Calculated properties

a free-standing (101) film of 6 cation layers cut from tetragonal (P42/nmc) Hf0.5Zr0.5O2, indexed on a 3.6 × 3.6 × 5.2 Å cell, Hf and Zr in alternate planes, bare, doped with 2 Lu for Hf and 1 O vacancy per 45 Å² cell, dopants in the outermost cation layer / r²SCAN+rVV10 (remark: not checked against measurements; the doped film is only metastable) / mean doping-induced bond-vector change in cation layer 1 from the dopant-side face 0.46 angstrom / mean doping-induced bond-vector change in cation layer 2 from the dopant-side face 0.25 angstrom / mean doping-induced bond-vector change in cation layer 3 from the dopant-side face 0.08 angstrom / mean doping-induced bond-vector change in cation layer 4 from the dopant-side face 0.02 angstrom / mean doping-induced bond-vector change in cation layer 5 from the dopant-side face 0.01 angstrom / mean doping-induced bond-vector change in cation layer 6 from the dopant-side face 0.01 angstrom
monoclinic ZrO2 in P21/c, La on Zr's site next to Si on Zr's site, charge -1 / DFT-r2SCAN (remark: such values missed their lab check, which had only other elements) / initial-state ΔBE(Zr 3d) vs. defect-free crystal (single atom at r = 3.8 Å from defect center) -0.55 eV / initial-state ΔBE(Zr 3d) vs. defect-free crystal (single atom at r = 4.5 Å from defect center) -0.23 eV / initial-state ΔBE(Zr 3d) vs. defect-free crystal (single atom at r = 4.8 Å from defect center) -0.54 eV
homogeneous gas-phase protolytic reaction between Hf(CH3O)4 and PH3 producing Hf(CH3O)3(PH2) and CH3OH / ωB97X-D3(BJ) / activation entropy at 298 K and 1 bar relative to the separated reactants on the singlet surface -143.1 J/(mol K) / zero-point energy of the singlet transition state relative to the separated reactants -0.1 kJ/mol
vanadium (V) in Im-3m, B–vacancy complex, boron with 14 V in its first coordination shell / r²SCAN+rVV10 on rescaled r²SCAN geometries (remark: not checked against measurements; run without spin, though r2SCAN would give the crystal moments) / Eb of interstitial B to the vacancy (no ZPE, Eb > 0 for attraction) 2.45 eV / B–vacancy binding energy (relative to interstitial B, positive for attraction, with r2SCAN ZPE correction) 2.51 eV
oxygen-doped GaP (F-43m) with a dopant concentration of 3.9×10²⁰ atoms/cm³ (1.56% of the phosphorus replaced), periodic dopants in charge state q = 0, undoped lattice parameters from r2SCAN, w/o SOC / TASK on r²SCAN geometries (remark: not checked against measurements) / fraction of the conduction band edge state on oxygen 0.2 % / exchange splitting of the conduction band minimum (minority minus majority spin) 0.022 eV
a-SiO2 surface at a coverage of 4.1 OH/nm², band of the O-H stretch of weakly hydrogen-bonded OH bonded to Si (one mode per cell) at the reacting site after the step O-H* + O-Hf(NEtMe)3* → (O)2Hf(NEtMe)2* + HNEtMe (earlier: Hf(NEtMe)4 binds at O-H and loses NEtMe as HNEtMe), cell area 1.5 nm² / r²SCAN+rVV10 (remark: such values missed their lab check in r2SCAN+rVV10; one small patch, and a learned potential made the glass; the product may have lower forms; rough for a hydrogen-bonded group) / Morse-corrected vibrational frequency 3571 cm^-1
Ti at the Σ3 (112) symmetric tilt boundary with a [1-10] tilt axis in fcc iridium, 1.38 solutes per nm² of boundary / RPBE (remark: the same calculation in r2SCAN missed its lab check; the solute's site lies off the boundary plane) / minimum segregation energy over all sites, relative to the most stable bulk Ir site (negative if bound) 0.08 eV
a regular O atom (as a self-trapping site) near the interface of amorphous Al2O3 on amorphous InGaZn4O7, 3.0 Å into the amorphous Al2O3 from interface 1, at a site bonded to 2 Al / TASK (remark: one site in one model; shallow levels aren't counted) / most stable charge state over the full EF range of the a-InGaZn4O7 bandgap 0.00 e